Simulation summary

compound, symmetry, system, theory, ionisation energy [eV]
C8H8Br2CoN2S2, C2/c, "(11-1) surface, ending in H over H and C, from the bulk band edges", r2SCAN+rVV10, 5.85
anapaite (Ca2Fe(PO4)2·4H2O), -, "(100)-oriented surface, outermost layer O, subsurface H, from the bulk band edges", r2SCAN+U, 5.34
YCrSeO6, P-31c, "(0001)-oriented surface, outermost layer a half-occupied layer of CrSe, subsurface 3 O, from the bulk band edges", r2SCAN+U, 5.33
Ca2(O2)F2, C2/m, "(001)-oriented surface, outermost layer F, subsurface Ca, from the bulk band edges", HSE06, 6.41
InGa2AlO6, C2/c, "(110)-oriented surface, outermost layer O, subsurface In, from the bulk band edges", r²SCAN, 7.12
marcasite-type OsAs2, -, "(110)-oriented surface, outermost layer As, subsurface As and 2 Os, from the bulk band edges", r²SCAN, 5.46
BiGa2S4, P4/nnc, "(110) surface, ending in half a plane of Bi over S, from the bulk band edges", HSE06, 5.92
MnGa2TeO8, Cmmm, "(010) surface, ending in 2 O over MnGa2TeO4, from the bulk band edges", r2SCAN+U, 7.90